Computed values

## amorphous Al2O3 with 7.2 OH groups/nm², surface Al atom (bonded to 6 O; 2.8 Å below the surface's top heavy atom)
r²SCAN ΔSCF on r²SCAN+rVV10 geometries results
remark: one small patch, and a learned potential made the glass; the surface is metastable, as it has a lower form
core-level Al 2p3/2 binding-energy shift (relative to the substrate's own line): 0.47 eV
initial-state part of the Al 2p3/2 shift (relative to the substrate's own line): 0.35 eV
final-state (screening) part of the Al 2p3/2 shift (relative to the substrate's own line): 0.12 eV